DFT results

1. MgSn<sub>2</sub>HgSe<sub>4</sub> [P2/m], neutral antisite Mg on the Sn sublattice (MgSn) (site 1 of 2), supercell of 32 atoms: SG4 density of states N(E) averaged over approximately E<sub>F</sub> ± 0.4 eV 0.190 states/eV per atom
2. TiMnGaC [P-6m2], neutral Mn vacancy defect (VMn), supercell of 32 atoms: HSE12 density of states N(E) averaged over approximately E<sub>F</sub> ± 0.4 eV 0.302 states/eV per atom, degree of spin polarisation around E<sub>F</sub> 12.89 %, total spin magnetic moment of the cell 19.47 Bohr magnetons, largest single-site spin moment (m<sub>max</sub>) 3.316 Bohr magnetons
3. Zr<sub>6</sub>CoSn<sub>2</sub> [P-62m], Na at the Zr position (NaZr) (13-fold site), sublattice concentration 1/18: r²SCAN density of states N(E) averaged over approximately E<sub>F</sub> ± 0.4 eV 0.915 states/eV per atom
4. Cu<sub>3</sub>Al [P6<sub>3</sub>/mmc], neutral Cu vacancy defect (VCu), supercell of 24 atoms: HSE (remark: doubtful) density of states N(E) averaged over approximately E<sub>F</sub> ± 0.4 eV 0.258 states/eV per atom
5. K<sub>2</sub>BaTa<sub>3</sub>O<sub>9</sub> [P-3m1]: HSE density of states N(E) averaged over approximately E<sub>F</sub> ± 0.4 eV 0.136 states/eV per atom
6. CuAuIn [Imma]: r²SCAN density of states N(E) averaged over approximately E<sub>F</sub> ± 0.4 eV 0.302 states/eV per atom
7. ScPt<sub>2</sub>Si<sub>2</sub> [P4/nmm], Sb at the Si position (SbSi) (4-fold site), sublattice concentration 1/16: HISS density of states N(E) averaged over approximately E<sub>F</sub> ± 0.4 eV 0.278 states/eV per atom
8. InGa<sub>3</sub>Sb<sub>4</sub> [Pm-3m]: r²SCAN density of states N(E) averaged over approximately E<sub>F</sub> ± 0.4 eV 0.533 states/eV per atom